Calculated properties

With DD-RSH-CAM, we obtain for a Na substitutional on B in Al7BN8 (Cm) (an ordered alloy) a distance from the Na atom to its nearest neighbour, N (charge +1) of 2.24 Å, a displacement of the Na atom from the lattice site (charge +1) of 0.22 Å, a distance from the Na atom to its nearest neighbour, N (charge 0) of 2.21 Å, a displacement of the Na atom from the lattice site (charge 0) of 0.16 Å, a distance from the Na atom to its nearest neighbour, N (charge -1) of 2.22 Å and a displacement of the Na atom from the lattice site (charge -1) of 0.17 Å.